compound	symmetry	system	theory	remark	result
Ge (germanium)	#227	Ge-site Se at the (111) ISF, charge state 0	r2SCAN (VASP)	not checked against measurements; the reference site may not be converged	segregation energy (on the site nearest the fault plane, negative if bound) -0.306 eV; change in the fault energy per 1% of sites (estimated for a dilute random solution) -11.3 mJ/m²
gaseous AlBr2I	-	-	PBE0-D3(BJ)	-	Al-Br distance (centre to ligand) 2.228 Å; Al-I distance (centre to ligand) 2.444 Å; intrinsic atomic orbital charge on the central Al 0.70 e; Bader charge on the central Al 2.26 e
reaction Al(acac)(CH3)2* → Al(CH3)2* + acac* on Ru(0001)	-	acac: acetylacetonate	harmonic transition-state theory on rev-vdW-DF2	this method missed its lab check on barriers; a pose with a barely broken bond is lower; only an estimate, as no saddle converged; further bonds break past the saddle	log10 of the forward rate constant in s⁻¹ (200 °C) 3.5; log10 of the forward rate constant in s⁻¹ (300 °C) 5.5; log10 of the forward rate constant in s⁻¹ (400 °C) 6.9
amorphous InGaZnO4	-	O atom (bonded to 1 In, 2 Ga and 1 Zn; 2.85 Å from the defect) at an O vacancy holding two H (charge +2; as one H on metal and a hydroxyl; the missing O was bonded to 1 In, 1 Ga and 1 Zn; nearest metals Zn at 1.9 Å, Ga at 2.0 Å, In at 2.5 Å, Ga at 2.7 Å and Ga at 3.1 Å)	HSE06 on r2SCAN geometries	such values missed their lab check; a learned potential made the glass	quadrupole coupling C_Q of ¹⁷O 3.70 MHz